First-principles data

ordered Zn0.75Hg0.25S0.5Se0.5 (space group C2) by HSE06 (remark: doubtful: it includes the strain energy of another functional's geometry) => Hg2SSe–Zn2SSe mixing energy (I-42d endmembers as reference) 7.500 meV per atom
ZnHgSSe (space group Cc) by r²SCAN (remark: doubtful: it includes the strain energy of another functional's geometry) => Hg2SSe–Zn2SSe mixing energy (I-42d endmembers as reference) 6.257 meV per atom